First-principles data

formula; space group; theory; calculated band gap [eV]
La2O2Te (lanthanum oxytelluride); P63/mmc; HSE06; 1.94